{"formula": "W4MoS6Te4", "sg": "#8", "xc": "HISS+SOC", "theoretical smallest valence-to-conduction band gap at the same k-point [eV]": 1.459, "hole effective mass mh* harmonically averaged over directions [mₑ]": 0.825}
{"formula": "Sn2S3Se", "sg": "#8", "case": "two-dimensional (2D) nanosheet, number of layers: 1", "xc": "r2SCAN+D3(BJ)", "theoretical smallest valence-to-conduction band gap at the same k-point [eV]": 1.532}
{"formula": "CdAlCl4", "sg": "P-1", "case": "sheet, 2 layers", "xc": "HSE06+D3", "theoretical smallest valence-to-conduction band gap at the same k-point [eV]": 4.155}
{"formula": "BaMgSi(010) surface", "sg": "#62", "case": "film 11.9 angstroms in thickness", "xc": "hybrid DFT (HSE06)", "theoretical smallest valence-to-conduction band gap at the same k-point [eV]": 0.441}